Task: estimate the PBE0@PBE result for O substituting for F (site 1 of 3) in Na3Ag2F5 in Immm (10% O) (remark: doubtful).
Answer: theoretical widest gap near the Fermi level 1.769 eV

Task: estimate the SCAN result for triclinic ordered Al0.625In0.375P0.5As0.5 in P1.
Answer: electron effective mass 0.35 electron masses